Ge, Ir at a substitutional site (IrGe), lowest-energy configuration for each charge state | DD-r²SCAN | isotropic principal value of the elastic dipole (positive if it expands the crystal) (charge +1, Fermi level at the valence band top) -1.3 eV